Calculated properties

Formula; Symmetry; Case; Functional; Remark; Result
Sc7Pd39Sn8SiB; Imm2; -; r2SCAN; -; volume per atom 17.0 Å^3/atom
rhombohedral Hf₆NiTe₈; R3̄, No. 148; -; r2SCAN; -; net magnetic moment μ 0.00 μ_B/atom
Ni3Mn3V4O16; C2221; -; r2SCAN+U; -; compression modulus 120 GPa
orthorhombic AlBiSe₃; Ama2, No. 40; -; an optimally tuned hybrid (PBE-based); -; "tuned percentage of short-range HF exchange 26.0 %; WF spread Ω for the orbital used to tune the hybrid 3.43 Å²"
tetragonal AlNaSi₂C₃(101); P4₂/mmc, No. 131; -; r2SCAN; -; surface energy per unit area 1.00 J m⁻²
tetragonal W₃Ge(001); P4/nmm, No. 129; -; the study of adsorption in HSE06+D4 (starting from r2SCAN's structures); -; energy of adsorption of hydrogen from D4-corrected HSE06 -0.13 eV
trigonal AlCuLi(011̄2); P3̄m1, No. 164; -; r2SCAN; -; surface energy per unit area 1.04 J m⁻²
orthorhombic VTi₂O₅; Cmcm, No. 63; -; HSE06; -; E_f -3.03 eV/atom
tetragonal Y₃C₄; P4/mnc, No. 128; -; r2SCAN; -; volume per atom 15.1 Å^3/atom
tetragonal Pt₂IrZr(221); P4/mmm, No. 123; -; PBEsol; -; surface energy per unit area 2.62 J m⁻²
monoclinic CdP₂H; P2/c, No. 13; -; r2SCAN; -; compression modulus 32 GPa
tetragonal Ag₂Ir₄Sc₅Na; P4/nmm, No. 129; -; r2SCAN; -; volume per atom 18.2 Å^3/atom
tetragonal In₂Sc₇N₇; I4/mmm, No. 139; -; PBEsol, for its lowest face; -; "surface energy γ 0.21 J m⁻²; work function Φ 3.85 eV"
orthorhombic CoLuC₂(111); Amm2, No. 38; non-spin-polarized; r2SCAN; -; surface energy per unit area 1.80 J m⁻²
Co2Ge3SbO12; Cmm2; -; r2SCAN+U; -; compression modulus 233 GPa
orthorhombic Ga₂Nd₂SrO₇(001); Cmcm, No. 63; -; r2SCAN; -; surface energy per unit area 1.41 J m⁻²
Ni2InPb2Bi4; Pmn21; (012) surface, no spin; r2SCAN; -; surface energy per unit area 0.20 J m⁻²
triclinic In₈Ag₈SbTe₇S₇At; P1, No. 1; -; HSEsol; -; volume per atom 28.9 Å^3/atom
Mg2TiB4; R-3m; (0001) surface; r2SCAN; -; workfunction 4.31 eV
monoclinic vanadium(V) oxide (V₂O₅); C2/m, No. 12; (001) face; r2SCAN; -; surface energy per unit area 0.13 J m⁻²
monoclinic silver nickelate (AgNiO₂); C2/m, No. 12; -; r2SCAN; -; "crystallographic density Dx 7.27 g/cm³; E_compound − E_competing phases -45 meV atom⁻¹; cohesion energy 4.11 eV/atom; electronic density of states at the Fermi level N(EF) 0.20 per eV per atom"
orthorhombic Ti₃B₄; Immm, No. 71; -; r2SCAN; -; "modulus of rigidity 227 GPa; modulus of elasticity 513 GPa"
CuReO4; Pnma; -; r2SCAN; -; calculated band gap 0.99 eV
hexagonal SrLiAs; P6₃/mmc, No. 194; -; r2SCAN+rVV10; -; "minimum directional electron effective mass 0.35 m₀; maximum directional electron effective mass 1.08 m₀; energy separation to the next conduction band at the CBM 0.57 eV; smallest splitting between the lowest and next conduction bands near the conduction band minimum 0.35 eV; absolute CBM offset between spin channels 0.00 eV; hole effective mass in the lightest direction 0.40 m₀"
tetragonal BeS₂O₇; P4̄2₁m, No. 113; -; r2SCAN+rVV10; -; "modulus of rigidity 24 GPa; modulus of elasticity 59 GPa"
monoclinic CuLiSiS₃; Cc, No. 9; -; r2SCAN+rVV10; -; "crystallographic density Dx 2.98 g/cm³; E_compound − E_competing phases 4 meV atom⁻¹; cohesion energy 4.18 eV/atom"
hexagonal Al₄ScN₅; P6₃mc, No. 186; -; r2SCAN; -; volume per atom 10.8 Å^3/atom
trigonal AlGa₂P₃(112̄2); P3m1, No. 156; -; r2SCAN; -; surface energy per unit area 1.14 J m⁻²
tetragonal GaAuO₂(110); P4₂/mmc, No. 131; -; r2SCAN; may be polar; surface energy per unit area 1.65 J m⁻²
CsLaIr4Ge2Si2; P4/mmm; -; r2SCAN; -; "crystallographic density Dx 9.61 g/cm³; E_compound − E_competing phases 23 meV atom⁻¹; electronic density of states at the Fermi level N(EF) 0.37 per eV per atom"
tetragonal AlIn₁₄Sb₃As₁₂; I4̄, No. 82; start: r²SCAN; GW (G0W0@r2SCAN); -; calculated band gap 0.36 eV
cubic Nb₄Al₄Sr₇NaO₂₄; P4̄3m, No. 215; neutral oxygen vacancy (VO), in the oxygen-rich limit; r2SCAN; -; E_f 0.55 eV